Computed values

Mo(110)-(2×1) with 0.5 ML of O in threefold hollow sites, surface Mo atom (bonded to 10 Mo, and to O of the adsorbate; 1.2 Å below the adsorbate-free surface's top heavy atom) beside reacted HCOOH (split into CHO2 (on Mo) and H (on O)), θ = 0.89 nm⁻² by r2SCAN on r2SCAN+rVV10 geometries (remark: other products may be lower) → Bader charge of Mo (ground state) 0.25 e, Bader charge of Mo (with the core hole, counting its charge) -0.18 e